Computed values

Compound & Symmetry & Functional & Remark & Energy of mixing from CuHg2BS4 and CuZn2BS4 in the I-4 structure [meV/atom] \\
\hline
CuZnHgBS4 & No. 82 & r2SCAN & doubtful: the cell and its end members may not have kept one structure & -11.99 \\